Simulation summary

With DFT-r2SCAN, we obtain for K2Mo3O12Th (C2/c) (window: 120 400) a Raman scattering efficiency of the strongest peak in the 120–400 cm⁻¹ range of 115.9 10⁻⁹ per cm and steradian, a total Raman dS/dΩ (non-LO modes, 120–400 cm⁻¹) of 452.0 10⁻⁹ per cm and steradian, an integrated intensity of the strongest Raman peak between 120 and 400 cm⁻¹ relative to the whole spectrum of 11 % and a maximum phonon frequency ω_max at the Gamma point (no NAC) of 970 cm-1. With DFT-PBEsol, we obtain for CaO6SrZr2 (R3) (window: 120 400) a Raman scattering efficiency of the strongest peak in the 120–400 cm⁻¹ range of 64.0 10⁻⁹ per cm and steradian, a total Raman dS/dΩ (non-LO modes, 120–400 cm⁻¹) of 300.3 10⁻⁹ per cm and steradian, an integrated intensity of the strongest Raman peak between 120 and 400 cm⁻¹ relative to the whole spectrum of 12 % and a maximum phonon frequency ω_max at the Gamma point (no NAC) of 774 cm-1.